First-principles data

Nb2MoPt (P4/mmm, #123) / RPA@r²SCAN / formation energy -0.32 eV/atom
orthorhombic NiGe / r2SCAN / longest distance from Ge to its first shell of neighbours 2.487 Å